DFT results

With r2SCAN+rVV10, we obtain for Zr6TeSSe10 (space group P1) an average distance between Te and its 3 nearest neighbours of 2.898 angstrom.
With r2SCAN+D3(BJ), we obtain for TaHf3S2Te6 (space group P2/m) an average distance between Te and its 3 nearest neighbours of 2.847 angstrom.